Calculated properties

Hf4Zr3GeO16 in I-4m2, (100) surface / r2SCAN / surface energy: 1.53 J/m²